DFT results

Within r2SCAN+U, Li2 Ni1 Np1 O6 (space group P1) is found to have a hole mass (at 7° from the normal to the ac plane) of 1.3 m_e, a hole mass (at 21° from c) of 2.8 m_e and a hole mass (at 23° from a) of 4.1 m_e.